Computed values

Q: What does r2SCAN + SOC + Boltzmann transport with a constant relaxation time give for Nb₅Sb₄ (space group I4/m) (structure optimized with r2SCAN) (remark: the same calculation in r2SCAN missed its lab check on Hall coefficients for a constant mean free path)?
A: The ordinary RH (B ∥ a, B → 0, 295 K) is -4.13 ×10⁻¹⁰ m³/C, the normal Hall coefficient at 295 K in a weak magnetic field parallel to c (negative for n-type conduction) is -14.1 ×10⁻¹⁰ m³/C and the low-field ordinary Hall constant at 295 K, averaged over field directions (positive if hole-like) is -7.44 ×10⁻¹⁰ m³/C.

Task: estimate the r2SCAN + SOC + Boltzmann transport with a constant relaxation time result for antiperovskite InSc₃N (structure optimized with r2SCAN) (remark: the same calculation in r2SCAN missed its lab check on Hall coefficients for a constant mean free path).
Answer: ordinary low-field Hall coefficient RH at 295 K (negative for electrons) -4.23 ×10⁻¹⁰ m³/C

Task: estimate the PBEsol + Boltzmann transport with a constant relaxation time result for In₉Ni₄La₁₁ (space group Cmmm) (r²SCAN meta-GGA geometry, axes labelled b, a, c from longest to shortest) (remark: the same calculation in r2SCAN missed its lab check on Hall coefficients for a constant mean free path; the mean Hall coefficient's sign depends on the scattering that is assumed; may not be converged; so anisotropic that a polycrystal's value can lie far from the mean).
Answer: ordinary RH (B ∥ a, B → 0, 295 K) -7.07 ×10⁻¹⁰ m³/C, ordinary low-field Hall coefficient RH for B ∥ b at 295 K (negative for electrons) -3.43 ×10⁻¹⁰ m³/C, normal Hall coefficient at 295 K in a weak magnetic field parallel to c (negative for n-type conduction) -15.5 ×10⁻¹⁰ m³/C and low-field ordinary Hall constant at 295 K, averaged over field directions (positive if hole-like) -8.65 ×10⁻¹⁰ m³/C

Task: estimate the r2SCAN + Boltzmann transport with a constant mean free path result for Nb₂CP (space group P6₃/mmc) (structure optimized with r2SCAN) (remark: this method missed its lab check).
Answer: ordinary RH (B ∥ a, B → 0, 295 K) -1.17 ×10⁻¹⁰ m³/C, normal Hall coefficient at 295 K in a weak magnetic field parallel to c (negative for n-type conduction) -1.30 ×10⁻¹⁰ m³/C and low-field ordinary Hall constant at 295 K, averaged over field directions (positive if hole-like) -1.21 ×10⁻¹⁰ m³/C